Simulation summary

| formula | space group | functional | bulk modulus [GPa] |
|---|---|---|---|
| ordered Rb₂Se₀.₂₅S₀.₇₅ | Pm3̄m | PET-MAD-S 1.6+D3(BJ) (machine-learned potential) | 18 |
| TaTiGeSi₃ | C2 | MACE-MPA-0 (machine-learned potential) | 183 |